Calculated properties

formula, system, functional, remark, mean optical dielectric constant
"barium-doped Hf0.75Zr0.25O2 in the polar Pca2_1 phase, Ba on 6.25% of cation sites with compensating V_O on 3.12% of O sites", "cell and ions relaxed to zero stress, single Hf23Zr7Ba2O62 SQS cell", HSE06, not checked against measurements, 4.42
tetragonal (P42/nmc) HfO2 with Sc on 12.5% of the cation sites and Mo on 6.25% of the cation sites, "stress-free, one quasi-random Hf26Sc4Mo2O64 cell", PBEsol, "not checked against measurements; the tetragonal cell is distorted, and is tetragonal only on average", 5.35
polar orthorhombic (Pca21) Hf0.5Zr0.5O2 with Sc on 12.5% of the cation sites and W on 6.25% of the cation sites, "stress-free, one quasi-random Hf13Zr13Sc4W2O64 cell", PBEsol, not checked against measurements, 5.46
"lanthanum-doped tetragonal HfO2 (P42/nmc) with a dopant cation fraction of 6.25%, compensating oxygen vacancies at a site fraction of 1.56% and the dopants filling neighboring cation planes one by one along the polar phase's c direction", "σ = 0, Hf30La2O63 supercell", r2SCAN, "not checked against measurements; the tetragonal cell is distorted, and is tetragonal only on average", 4.71